Calculations on the Co2IrW(001) surface [Cmcm] (8.3 Å film) with optB88-vdW yield a calculated band gap of 0.00 eV.